Ir1 Li1 Mo3 O8 (P6_3mc, no. 186) (temperature: 300) was studied in Boltzmann equation in r²SCAN+U, where its isotropically averaged lattice contribution to the thermal conductivity at room temperature (DFT+U, r2SCAN functional) equals 24.5 W m-1 K-1, its r2SCAN+U BTE phonon thermal conductivity κph in the direction of poorest heat conduction at room temperature equals 20.03 W m-1 K-1, its ratio of maximum to minimum directional lattice thermal conductivity at room temperature from the Boltzmann transport equation with r2SCAN+U equals 1.33, its average phonon linewidth-to-frequency ratio at room temperature from the Boltzmann transport equation with r2SCAN+U equals 0.46 % and its off-diagonal share of the phonon thermal conductivity at room temperature in an r2SCAN+U BTE calculation equals 1.02 %.
Cr3 Fe2 Hg4 In3 O16 (R-3m, no. 166) (temperature: 300) was studied in Boltzmann equation in r²SCAN+U (remark: without scattering by spins), where its isotropically averaged lattice contribution to the thermal conductivity at room temperature (DFT+U, r2SCAN functional) equals 3.37 W m-1 K-1, its r2SCAN+U BTE phonon thermal conductivity κph in the direction of poorest heat conduction at room temperature equals 3.27 W m-1 K-1 and its ratio of maximum to minimum directional lattice thermal conductivity at room temperature from the Boltzmann transport equation with r2SCAN+U equals 1.10.
Mg4 O5 V1 (R-3m, no. 166) (temperature: 300) was studied in Boltzmann equation in r²SCAN+U (remark: without scattering by spins), where its isotropically averaged lattice contribution to the thermal conductivity at room temperature (DFT+U, r2SCAN functional) equals 27.3 W m-1 K-1, its r2SCAN+U BTE phonon thermal conductivity κph in the direction of poorest heat conduction at room temperature equals 19.62 W m-1 K-1 and its ratio of maximum to minimum directional lattice thermal conductivity at room temperature from the Boltzmann transport equation with r2SCAN+U equals 1.59.
Within Boltzmann equation in r²SCAN+U, Ni1 O3 Pt1 (R-3, no. 148) (temperature: 300) (remark: without scattering by spins) is found to have an isotropically averaged lattice contribution to the thermal conductivity at room temperature (DFT+U, r2SCAN functional) of 26.3 W m-1 K-1, a r2SCAN+U BTE phonon thermal conductivity κph in the direction of poorest heat conduction at room temperature of 18.86 W m-1 K-1 and a ratio of maximum to minimum directional lattice thermal conductivity at room temperature from the Boltzmann transport equation with r2SCAN+U of 1.59.